Calculated properties

Compound	Space group	Functional	Plasma energy ħω_p [eV]	Root-mean-square Fermi velocity [×10⁵ m/s]	Figure of merit ρ$_{0λ}$ [×10⁻¹⁶ Ω m²]	ω$_{p}$,min [eV]	Maximum plasma energy ħω_p [eV]	ρ$_{0λ}$ along the best axis [×10⁻¹⁶ Ω m²]
SrNiAs	No. 109	r²SCAN	3.28	3.89	18.1	3.14	3.36	16.5